Calculated properties

compound  symmetry  functional  result
tetragonal PdAgAuAl  P4mm  DFT (r2SCAN)  density of states at the Fermi level with spin-orbit coupling 0.28 per eV per atom
monoclinic Hf2IrGe2  C2/m  DFT (r2SCAN)  density of states at the Fermi level with spin-orbit coupling 0.43 per eV per atom
orthorhombic Pd14AuSn  Amm2  DFT (r2SCAN)  density of states at the Fermi level with spin-orbit coupling 1.26 per eV per atom
trigonal PtAlIrO6  P-31c  DFT (r2SCAN)  density of states at the Fermi level with spin-orbit coupling 0.26 per eV per atom; cohesive energy per atom with spin-orbit coupling (SOC) 4.98 eV atom⁻¹
Ca2IrCu3Sn4  P-4m2  DFT (r2SCAN)  density of states at the Fermi level with spin-orbit coupling 0.44 per eV per atom
hexagonal LaAu2In  P6_3/mmc  DFT (r2SCAN)  density of states at the Fermi level with spin-orbit coupling 0.51 per eV per atom
MoPt6Zn  P4/mmm  DFT (r2SCAN)  density of states at the Fermi level with spin-orbit coupling 0.49 per eV per atom
cubic Ta4Ir2N  Fd-3m  DFT (r2SCAN)  density of states at the Fermi level with spin-orbit coupling 0.82 per eV per atom; cohesive energy per atom with spin-orbit coupling (SOC) 7.61 eV atom⁻¹
orthorhombic Ca2Rh4PtB4  Fmmm  DFT (r2SCAN)  density of states at the Fermi level with spin-orbit coupling 0.10 per eV per atom; cohesive energy per atom with spin-orbit coupling (SOC) 5.73 eV atom⁻¹
monoclinic Mg3In4Sn2  C2/c  DFT (r2SCAN)  density of states at the Fermi level with spin-orbit coupling 0.38 per eV per atom
orthorhombic Mg6Rh5Bi  Immm  DFT (r2SCAN)  density of states at the Fermi level with spin-orbit coupling 0.31 per eV per atom
orthorhombic LaAuGe2  Cmcm  DFT (r2SCAN)  density of states at the Fermi level with spin-orbit coupling 0.30 per eV per atom
orthorhombic EuIrIn4  Cmcm  DFT (r2SCAN)  density of states at the Fermi level with spin-orbit coupling 0.66 per eV per atom
CaIr2As2  P4/nmm  DFT (r2SCAN)  density of states at the Fermi level with spin-orbit coupling 0.35 per eV per atom
Ba3Ge2Te6  I4/mmm  r²SCAN+rVV10  density of states at the Fermi level with spin-orbit coupling 0.21 per eV per atom
Ag4Au5Al  P4/mmm  DFT (r2SCAN)  density of states at the Fermi level with spin-orbit coupling 0.25 per eV per atom